Computed values

Task: estimate the optB88-vdW//rev-vdW-DF2 result for Me-amd/RuAl(110) (Al/Ru-terminated) (1.77 nm² cell, Me-amd: N,N'-dimethylacetamidinate) (remark: not checked against measurements; a forced packing, past saturation).
Answer: coverage-dependent average formation energy per adsorbate, θ = 3.9 nm⁻², relative to CH4, NH3 and H2 in the gas phase 3.27 eV

Q: What does ωB97M-V//PBE0-D3(BJ) give for the gas-phase reaction RhCl(PF3)2 + SiH4 → RhH(PF3)2 + SiH3Cl (remark: not checked against measurements)?
A: The ΔGr at 298 K and 1 bar is -3 kJ mol⁻¹, the ΔGr at 500 K and 1 bar is -9 kJ mol⁻¹ and the ΔGr at 700 K and 1 bar is -16 kJ mol⁻¹.

Q: What does r²SCAN + T-matrix and Boltzmann transport give for a Mo_i center in c-BN (charge state 0, 1×10²⁰ defects per cm³) (remark: this method missed its lab check)?
A: The lattice contribution to thermal conductivity at room temperature including boundary scattering with Lb = 20 nm is 42.2 W m-1 K-1, the lattice contribution to thermal conductivity at room temperature including boundary scattering with Lb = 100 nm is 75.3 W m-1 K-1 and the lattice contribution to thermal conductivity at room temperature including boundary scattering with Lb = 1000 nm is 104 W m-1 K-1.

Task: estimate the r2SCAN result for W replacing Al at the coincidence heterointerface of Al3Sc(111) and the N-terminated (0001) face of WC-prototype TaN (one solute per 0.87 nm² of interface, lattice-matched at 1:4 surface cells with a 0° twist, mismatch strain of -1.6% and -1.6% taken up by TaN) (remark: not checked against measurements; an idealized interface, with no sites tried inside the TaN; a lower, rearranged form isn't counted).
Answer: solute segregation energy to the energetically preferred site from a substitutional site in bulk Al3Sc (negative if bound) -0.22 eV

Task: estimate the r²SCAN on r²SCAN+rVV10 geometries result for a Cl atom (bonded to Cl, and to Hf of the surface; accepting an H bond from O) of intact adsorbed Cl2 on hydroxylated m-HfO2(001) slab with 7.6 bridge-bonded OH per nm² of surface (surface coverage 0.95 nm⁻²) (remark: less sure, as electrons probably drifted into a level that the hole pulls down).
Answer: Bader charge of Cl with the core hole (hole charge included) 0.33 e and ΔN_Bader of the adsorbate (core-hole state minus ground state, overestimates charge transfer) 0.41

Task: estimate the harmonic transition-state theory on RPBE//rev-vdW-DF2 result for Al(CH3)I2(ads) → AlI2(ads) + CH3(ads) on η2-phase CuAl(001), Al/Cu-terminated, Miller indices referred to axes b < c < a.
Answer: log10 k_fwd (s⁻¹) at 200 °C 6.5, log10 k_fwd (s⁻¹) at 300 °C 7.5, log10 k_fwd (s⁻¹) at 400 °C 8.3, log10(k_rev/s⁻¹) at 300 °C, per site at unit coverages 9.2 and log10 of the reactive uptake coefficient per gas-surface collision at T = 300 °C -0.1

Q: What does r²SCAN on HSE06 geometries give for the Y_Al-Ca_Al complex in α-Al2O3 [R-3c, no. 167] (charge 0, spin 1/2, about C1 symmetry, nucleus: Al with 6 O at 1.84 to 1.98 Å, 1.98 Å from the atom with the most spin)?
A: The ²⁷Al CQ is 5.68 MHz and the spin density integrated over the atom's Voronoi cell is -0.001 electrons.

Task: estimate the rev-vdW-DF2 result for AlH(CH3)2(ad) → Al(CH3)2(ad) + H(ad) on Al/Ni-terminated NiAl(110) precovered with CH3 at 7.5 × 10¹⁴ cm⁻² (slab cell with a surface area of 0.94 nm²) (remark: the layer has a lower arrangement that the search missed; counts from the reactant's rearranged layer; the top may be too high, as its layer is in a higher form than the reactant's).
Answer: Al–H distance in the transition state, breaking bond 2.49 Å, ν‡ (magnitude of the imaginary frequency, fixed slab) 465 1/cm, net adsorbate charge at the transition state from Bader analysis 0.18 e and zero-point vibrational energy correction to the forward reaction barrier -0.05 eV

Q: What does r2SCAN give for an extra oxygen atom in an interstitial position near the (001) Si/SiO2 boundary (atomistic model 2) (8.2 Å into the Si from interface 2, bonded to 2 Si at charge 0, Fermi level at the VBM of Si, against O2 molecules) (remark: one site in one model; not checked against measurements)?
A: The formation energy, charge state 0 is -2.89 eV.

Task: estimate the harmonic transition-state theory on optB88-vdW//rev-vdW-DF2 result for the reaction Cu(P(CH3)3)(acac)* → Cu(CH3C(O)CHC(CH2)O)(P(CH3)3)* + H* on Al-terminated θ-CuAl2(001) precovered with 5.5 C2H5 per nm² (1.83 nm² cell, acac: acetylacetonate) (remark: the same calculation in rev-vdW-DF2 missed its lab check on clean surfaces' barriers; the surface itself rearranges; the layer rearranges into a higher form than its reference, and a lower one may exist; may be too fast, as any rise to the separated fragments isn't counted).
Answer: log10 of the reactive sticking coefficient at 300 °C, neglecting site blocking by the layer -13.0

Task: estimate the r2SCAN result for an In atom (bonded to 5 O; to 6 O without the defect; 2.52 Å from the defect) at an O vacancy (charge +2; the missing O was bonded to 4 In; nearest metals In at 2.3 Å, In at 2.5 Å, In at 2.7 Å, In at 2.8 Å and Zn at 3.1 Å) in amorphous In-Zn oxide (In:Zn = 1:1) (remark: not checked against measurements; a learned potential made the glass; includes a lasting rearrangement of the glass; without the cell's charged background, about 0.2 eV higher per unit of positive charge; with the core hole its sign may differ).
Answer: In 1s binding energy shift without final-state effects, relative to the In average in the defect-free film 0.14 eV and initial-state In 1s core-level binding energy shift relative to the same atom in the defect-free structure 0.25 eV

Task: estimate the RPBE//rev-vdW-DF2 result for the reaction ScBr* → Sc* + Br* on Sc/Si-terminated ScSi(010) (axes c < a < b).
Answer: ETS − EIS, with the adsorbed reactant as initial state 0.61 eV

Task: estimate the r²SCAN ΔSCF on r²SCAN+rVV10 geometries result for a C atom (in C9H21O3Ti; bonded to 3 H and C; one of 6 alike) of the adsorbed product of the step O-H* + Ti(OiPr)4 → O-Ti(OiPr)3* + iPrOH on hydroxyl-terminated wurtzite ZnO(0001) with bridging OH at a surface density of 5.6 nm⁻² (surface coverage 0.92 nm⁻²) (remark: not checked against measurements; the slab has an unscreened polarization field; the product may have lower forms).
Answer: core-level C 1s binding-energy shift (relative to C bonded to 3 H and C in gaseous Ti(OiPr)4) -2.35 eV, initial-state part of the C 1s shift (relative to C bonded to 3 H and C in gaseous Ti(OiPr)4) -1.42 eV and final-state (screening) part of the C 1s shift (relative to C bonded to 3 H and C in gaseous Ti(OiPr)4) -0.93 eV

Task: estimate the r²SCAN+rVV10//rev-vdW-DF2 result for AlH3(N(CH3)3) adsorbed at the mixed Al–Ir termination of IrAl(110) in the presence of 2.9 pre-adsorbed CH2CHCH2 per nm² (slab cell with a surface area of 1.02 nm²) (remark: the same calculation in rev-vdW-DF2 missed its lab check on clean surfaces; a bond is so stretched that an adsorbate may be little more than its pieces).
Answer: adsorption energy E_ads (negative = bound) -3.59 eV

Task: estimate the r2SCAN result for the (100) facet of InP [F-43m, no. 216] (slab: 20.7 Å, cut: stepped, 2D cell: 5.91 Å × 5.91 Å) (remark: the clean faces are a reconstruction, which may need heat to form; may depend on the slab's thickness; may be a surface state).
Answer: E_vac − E_HOMO 5.06 eV

Task: estimate the HISS result for a Ga vacancy near the interface of SiO2 on the polar faces of GaN (1.2 Å into the GaN from interface 2, the N face, (000-1), of GaN against SiO2, at a site bonded to 4 N, Fermi level at the VBM of GaN, against α-Ga) (remark: one site in one model; includes a wider rearrangement of the stack; not converged with the cell's size; a hybrid's energy for a metal is a doubtful reference; not checked against measurements).
Answer: formation energy, charge state +4 1.03 eV, formation energy, charge state +3 0.80 eV, formation energy, charge state +2 2.01 eV, formation energy, charge state +1 3.97 eV and formation energy, charge state 0 5.76 eV

Task: estimate the HSE06//r²SCAN+rVV10 result for the removal of one surface atom as AsO(g) on O/GaAs(110) with 8.9 O atoms nm⁻² adsorbed on the originally clean surface (1.35 nm² slab cell) (remark: not checked against measurements; a rebuilt layer, which a real surface needn't reach; an upper bound).
Answer: energy required for removal at the least strongly held site found, any ligands being taken from the surface 4.23 eV

Q: What does RPBE at r²SCAN's lattice give for the O_N-B_Al complex in wurtzite AlN (q = -1, point group C1, approximately Cs)?
A: The ⟨d(B–N)⟩ over 3 N neighbors of the defect B is 1.659 Å and the ⟨d(O–Al)⟩ over 3 Al neighbors of the defect O is 1.830 Å.

Q: What does RPBE//rev-vdW-DF2 give for the reaction CH3CH2CH2C* → CH3CH2CHC* + H* on Co/Si-terminated CoSi2(110)?
A: The ETS − EIS, with the adsorbed reactant as initial state is 1.02 eV.

Task: estimate the PBEsol result for a single C adatom on Al(100) (remark: not checked against measurements).
Answer: adsorption energy relative to the free atom (negative = bound) -7.581 eV

Q: What does PBEsol give for the band of the Si-O stretch of OH bonded to Hf and Si (one mode per cell) at the reacting site after the step Hf-O-H* + SiCl4 → Hf-O-SiCl3* + HCl (earlier: HfCl4 binds at O-H and loses Cl as HCl, then H2O replaces the grafted group's Cl with OH, releasing HCl (three times)) on SiO2(101) (α-cristobalite, 4.9 single silanols/nm²) (1.6 nm² per periodic cell) (remark: another conformer than in r2SCAN+rVV10; the product may have lower forms)?
A: The average interatomic distance in the bonds that stretch is 1.683 Å.

Task: estimate the HISS result for a Sb_Zr center in m-ZrO2 (total magnetic moment 1 μB for q = 0 and 0 μB for q = -1) (remark: one charge is never the lowest (negative U); such values missed their lab check).
Answer: relaxation energy in charge state 0, from the equilibrium geometry of charge state -1 1.26 eV, Huang–Rhys factor for lattice relaxation after the charge-state change -1 → 0, evaluated in charge state 0 27, effective phonon energy ħΩ in charge state 0, along the 0/-1 configuration coordinate 41 meV, relaxation energy in charge state -1, from the equilibrium geometry of charge state 0 1.35 eV, Huang–Rhys factor for lattice relaxation after the charge-state change 0 → -1, evaluated in charge state -1 31 and effective phonon energy ħΩ in charge state -1, along the 0/-1 configuration coordinate 38 meV

Task: estimate the harmonic transition-state theory on RPBE//rev-vdW-DF2 result for the reaction Mo(CH2CHCH2)Cp(CO)2* → Mo(CH2CHCH)Cp(CO)2* + H* on Mo(110) precovered with 9.1 NH per nm² (slab cell with a surface area of 1.75 nm²) (remark: the layer has a lower arrangement that the search missed; the layer rearranges into a higher form than its reference, and a lower one may exist; may be too fast, as any rise to the separated fragments isn't counted).
Answer: log10 of the reactive sticking coefficient at 300 °C, neglecting site blocking by the layer -21.4

Task: estimate the r2SCAN result for diffusion of Al along the (10-12)[1-210] symmetric tilt GB in hcp Ru (remark: this method missed its lab check; may depend on the cell's width).
Answer: activation energy in the easiest direction minus the bulk value -1.16 eV and lowest grain-boundary diffusion activation energy relative to bulk, including the segregation energy -1.75 eV